Within GGA-PBEsol, the neutral iron vacancy (Vac_Fe) (site 1 of 2) in Fe8V4Y (#139) (26-atom cell) (remark: doubtful) is found to have a density of states within about 0.4 eV of the Fermi level of 1.206 states/eV per atom, a spin polarisation near the Fermi level of -3.75 %, a net spin moment of the cell of 13.18 μB and a largest spin moment on one atom of 1.488 μB.
Substitutional arsenic on the palladium site (As_Pd) in B2 CuPd (#221) (1 in 16) was studied in optB88-vdW (remark: doubtful), where its density of states within about 0.4 eV of the Fermi level equals 0.661 states/eV per atom.
A neutral Ni vacancy in Ca3Ni4Sn4 (I-43m) (33-atom cell) was studied in HSE, where its density of states within about 0.4 eV of the Fermi level equals 0.471 states/eV per atom.
Pd was studied in WC, where its density of states within about 0.4 eV of the Fermi level equals 1.806 states/eV per atom.
TaHfMoZrC2N2 (#12) was studied in r²SCAN, where its density of states within about 0.4 eV of the Fermi level equals 0.315 states/eV per atom.
Co6Ti2ZrP6 (#69) was studied in r²SCAN, where its density of states within about 0.4 eV of the Fermi level equals 0.437 states/eV per atom, its spin polarisation near the Fermi level equals 1.60 %, its largest spin moment on one atom equals 0.645 μB and its energy of mixing from ZrCo2P2 and TiCo2P2 in the I4/mmm structure equals 4.244 meV/atom.
Substitutional sulfur on the nitrogen site (S_N) in In5N2As3 (#8) (1 in 6) was studied in DFT-LDA, where its density of states within about 0.4 eV of the Fermi level equals 0.139 states/eV per atom.
IrCaO3 (#63) was studied in BLYP, where its density of states within about 0.4 eV of the Fermi level equals 0.529 states/eV per atom.
Within rev-vdW-DF2, the neutral germanium vacancy (V_Ge) (10-fold site) in Ti3HfGe2Si6 (#5) (36-atom cell) is found to have a density of states within about 0.4 eV of the Fermi level of 0.442 states/eV per atom.
Substitutional zinc on the silicon site (Zn_Si) in RhLaMgSi2 (#119) (1 in 10) was studied in r2SCAN+SOC, where its density of states within about 0.4 eV of the Fermi level equals 0.550 states/eV per atom.
Within GGA-PBEsol, Cd substituting for Ga (3-fold site) in Ga2B5N6As (Cm) (1 in 6) is found to have a density of states within about 0.4 eV of the Fermi level of 0.018 states/eV per atom.
Au4CaP2 (#136) was studied in MS-B86bl, where its density of states within about 0.4 eV of the Fermi level equals 0.207 states/eV per atom.